Simulation summary

monoclinic Al1 P1 Rb1 (C2/m, No. 12), -0.8% [010] uniaxial strain / TASK / harmonic mean of the directional hole effective masses: 0.555 m0
tetragonal Ca1 Mo2 O8 Pb1 (I-4, No. 82) / vdW-DF-C09 / harmonic mean of the directional hole effective masses: 2.031 m0
monoclinic ordered Mg0.125Zn0.875O (Cm, No. 8) / r2SCAN / harmonic mean of the directional hole effective masses: 0.681 m0
monoclinic Br4 Hg1 Pb1 Tl2 (C2/m, No. 12), -0.5% isotropic strain within the (100) plane / MVS / harmonic mean of the directional hole effective masses: 0.468 m0
triclinic CH7Ga3O (P-1, No. 2), -2.4% isotropic strain within the (010) plane / rVV10 (remark: doubtful) / harmonic mean of the directional hole effective masses: 1.102 m0
trigonal La3 Lu1 O9 Y2 (P3m1, No. 156), -1.5% isotropic strain within the (10-10) plane / SG4 (remark: doubtful) / harmonic mean of the directional hole effective masses: 3.892 m0
trigonal Al1 As1 In2 P2 (P3m1, No. 156), ε_biax = +1.6% in the (0001) plane, all other strains zero / r2SCAN / harmonic mean of the directional hole effective masses: 0.197 m0 / energy relative to the unstrained structure: 6.443 meV atom⁻¹ / average of the two in-plane principal stresses (tension taken as positive): 2.548 GPa
Pb3CdTe4 (R-3m) / r2SCAN+rVV10 / harmonic mean of the directional hole effective masses: 0.244 m0 / Hill-averaged shear modulus GH: 19.33 GPa / VRH-averaged elastic modulus E: 51.07 GPa / single-crystal elastic constant C11: 71.31 GPa / single-crystal elastic constant C12: 34.87 GPa